formula, system, method, remark, result
*CCHCH₂CHCCH₂CH₂CHO → *CCHCH₂CHCCH₂CH₂CO + *H over Ir(111), -, harmonic transition-state theory on RPBE//rev-vdW-DF2, -, "200 °C forward rate constant, log10(k/s⁻¹) 13.0; 300 °C forward rate constant, log10(k/s⁻¹) 13.1; 400 °C forward rate constant, log10(k/s⁻¹) 13.1; 300 °C reverse rate constant per site at unit coverages, log10(k/s⁻¹) 3.7"
anatase TiO₂/SiO₂ (001) superlattice, "2 and 2 cation planes in turn, stress-free, space group P21/m, the ideal anatase cell's axes a ≤ b, single domain at 0 K and fixed strain", DFT-LDA, the same calculation in r2SCAN+rVV10 missed its lab check, Tr(ε_static)/3 13.7; static dielectric constant perpendicular to the layers 10.6; static k-value in the a direction 15.9; b-axis static dielectric constant 14.4; static permittivity εc 10.7